Simulation summary

## atomic I adsorbed on Co/Si-terminated CoSi(100) precovered with 2.6 acac per nm², 1.56 nm² cell, acac: acetylacetonate
rev-vdW-DF2 results
remark: the layer rearranges into a higher form than its reference, and a lower one may exist
smallest bond length between I of the adsorbate and Co of the surface: 2.59 Å
smallest bond length between I of the adsorbate and Si of the surface: 3.11 Å